DFT results

CaZrN2 (space group R-3m), constrained to the SrZrN2 lattice
functional: LDA
lowest zone-center optical phonon frequency (negative if imaginary): 68.06 1/cm

Mo3Re5 (space group P4/mmm)
functional: PET-OMat-S (machine-learned potential)
lowest zone-center optical phonon frequency (negative if imaginary): -102.5 1/cm

alpha′-Ag3In
functional: vdW-DF3-opt2
lowest zone-center optical phonon frequency (negative if imaginary): 90.80 1/cm

SrCd2Au2Al2 (space group R-3m)
functional: PET-OMat-S (machine-learned potential)
lowest zone-center optical phonon frequency (negative if imaginary): 43.12 1/cm